Calculated properties

reaction Ir(MeCp)(cod)* → Ir(MeCp)* + cod* on Ir(211) precovered with 1.1 (MeCp) per nm², 1.82 nm² cell, cod: 1,5-cyclooctadiene by r2SCAN+rVV10//rev-vdW-DF2 (remark: the same calculation in rev-vdW-DF2 missed its lab check on clean surfaces' barriers; DFT didn't follow the whole path) -> transition-state level on the energy profile, with the gas-phase reactant as zero -3.60 eV
Al(CH3)3* → Al(CH3)2* + CH3* step on a mixed Al/Rh-terminated RhAl(110) slab carrying 11.9 co-adsorbed F per nm², 1.01 nm² cell by rev-vdW-DF2 (remark: this method missed its lab check on clean surfaces' barriers; the layer has a lower arrangement that the search missed; the saddle has no imaginary mode on a rigid slab; the surface itself rearranges; counts from the reactant's rearranged layer; may include a further rebuilding of the surface) -> transition-state level on the energy profile, with the gas-phase reactant as zero -1.86 eV
dissociation of adsorbed MoOCl4 into adsorbed MoCl4 and O on Al-precovered Mo(110) (14.3 Al atoms per nm²), 1.12 nm² cell by RPBE//rev-vdW-DF2 (remark: the saddle has no imaginary mode on a rigid slab) -> transition-state level on the energy profile, with the gas-phase reactant as zero -2.05 eV, transition-state energy relative to that on the clean surface, both referenced to the gas phase 1.71 eV
bond-breaking step HCOOH* → HCOO* + hydrogen adatom on ruthenium (0001) with a preadsorbed CH2CHCH2 density of 2.9 nm⁻², 1.02 nm² cell by optB88-vdW//rev-vdW-DF2 (remark: the same calculation in rev-vdW-DF2 missed its lab check on clean surfaces' barriers; any barrier to entering the layer is left out) -> transition-state level on the energy profile, with the gas-phase reactant as zero -0.79 eV
dissociation of adsorbed Al(CH3)2Cl into adsorbed Al(CH3)2 and Cl on PF3-precovered Al/Co-terminated CoAl(110) (3.3 PF3/nm²), 0.91 nm² cell by optB88-vdW//rev-vdW-DF2 (remark: the same calculation in rev-vdW-DF2 missed its lab check on clean surfaces' barriers; the saddle is mainly another motion than the bond's breaking) -> transition-state level on the energy profile, with the gas-phase reactant as zero -1.19 eV
dissociation of adsorbed Rh(CH2CHCH2)(CO)2 into adsorbed Rh(CH2CHCH)(CO)2 and H on O-precovered Rh(111) (7.9 O atoms per nm²), 1.01 nm² cell by RPBE//rev-vdW-DF2 (remark: the barrier may be too high, as the path starts above the reactants' lowest state; the layer rearranges into a higher form than its reference, and a lower one may exist; the search may have missed a lower arrangement of the layer) -> transition-state level on the energy profile, with the gas-phase reactant as zero 1.72 eV, transition-state energy relative to that on the clean surface, both referenced to the gas phase 2.14 eV
reaction SiH2I2* → SiHI2* + H* on Si-terminated IrSi(011) (axes b < a < c) precovered with 2.5 CH2CHCH2 per nm², 1.57 nm² cell by optB88-vdW//rev-vdW-DF2 (remark: the same calculation in rev-vdW-DF2 missed its lab check on clean surfaces' barriers) -> transition-state level on the energy profile, with the gas-phase reactant as zero -0.30 eV
the reaction TiCpCl3* → Ti(cyclo[CCHCHCHCH])Cl3* + H* on Al-terminated Al3Ti(110) precovered with 7.1 CH3 per nm², 1.4 nm² cell by rev-vdW-DF2 (remark: this method missed its lab check on clean surfaces' barriers; the layer has a lower arrangement that the search missed; the search may have missed a lower arrangement of the layer; the layer is metastable) -> transition-state level on the energy profile, with the gas-phase reactant as zero 1.65 eV
elementary step AlH(CH3)2* → Al(CH3)2* + H* on NiAl(110) (Al/Ni termination, Cl precoverage 7.5 nm⁻²), 0.94 nm² cell by RPBE//rev-vdW-DF2 (remark: the saddle has no imaginary mode on a rigid slab; the saddle is mainly another motion than the bond's breaking) -> transition-state level on the energy profile, with the gas-phase reactant as zero -0.33 eV, transition-state energy relative to that on the clean surface, both referenced to the gas phase 0.68 eV
reaction Ru(Me-amd)2(CO)2* → Ru(CH3NC(CH3)NCH2)(Me-amd)(CO)2* + H* on Al-terminated RuAl(100) precovered with 1.9 CH3CH(CH2)CH3 per nm², 1.61 nm² cell, Me-amd: N,N'-dimethylacetamidinate by r2SCAN+rVV10//rev-vdW-DF2 (remark: the same calculation in rev-vdW-DF2 missed its lab check on clean surfaces' barriers; any barrier to entering the layer is left out) -> transition-state level on the energy profile, with the gas-phase reactant as zero -1.39 eV
step Cu(acac)2* → Cu(CH3C(O)CHC(CH2)O)(acac)* + H* on an Al-terminated θ-CuAl2(001) slab carrying 1.6 preadsorbed CH3CH(CH2)CH3 per nm², 1.83 nm² cell, acac: acetylacetonate by rev-vdW-DF2 (remark: this method missed its lab check on clean surfaces' barriers; the surface itself rearranges; counts from the reactant's rearranged layer) -> transition-state level on the energy profile, with the gas-phase reactant as zero -3.93 eV
surface reaction WF6_ad → WF5_ad + F_ad on Si-terminated WSi2(112) (tetragonal phase) in the presence of 18.5 coadsorbed W per nm², 1.24 nm² cell by RPBE//rev-vdW-DF2 (remark: the layer is metastable; only an estimate, as no saddle converged) -> transition-state level on the energy profile, with the gas-phase reactant as zero -3.11 eV